Computed values

- Ba4Sn2TiRuO12 (I4/mmm): GGA-PBEsol energy of mixing from Ba2SnTiO6 and Ba2SnRuO6 in the P4/mmm structure -2.602 meV/atom